DFT results

- VCrAs2 in Pmc21, (010) surface, 12.3 Å film: r2SCAN (remark: doubtful: it includes the strain energy of another functional's geometry) surface formation energy 2.3 J/m²